Calculated properties

a bilayer of ZrSSe (S-Zr-Se from the bottom) on PtSe2 sliding from AbC AbC to AbC BcA stacking, sites lettered from the bottom, anions in capitals, strained to a common lattice / LDA (remark: not checked against measurements; the LDA lacks long-range dispersion) / interlayer binding energy (in AbC AbC stacking): 14.48 meV/Å²
bilayer of GaSe-type Ga2SSe (S-Ga-Ga-Se from the bottom) on ZrS2 sliding from AbC AbbA to AbC BccB stacking, atomic planes listed from the bottom, A/B/C for anions, layers strained to share one in-plane unit cell / r²SCAN+rVV10 (remark: not checked against measurements) / interlayer binding energy (in AbC AbbA stacking): 16.21 meV/Å² / sliding barrier (out of AbC AbbA stacking): 20.60 meV per unit cell / sliding barrier per area (out of AbC AbbA stacking): 1.766 meV/Å² / sliding barrier (out of AbC BccB stacking): 8.07 meV per unit cell